Computed values

## a-In-Ga-O (cation ratio In:Ga = 3:1), In atom (bonded to 6 O; 3.72 Å from the defect) at an O vacancy (charge 0; the missing O was bonded to 4 In; nearest metals In at 1.7 Å, In at 2.2 Å, In at 2.4 Å, In at 2.8 Å and In at 3.3 Å)
HSE06 on r²SCAN geometries results
remark: such values missed their lab check, which had only other elements; a learned potential made the glass; it may ionize in a larger cell
¹¹⁵In quadrupole coupling C_Q (eQV_zz/h): -221 MHz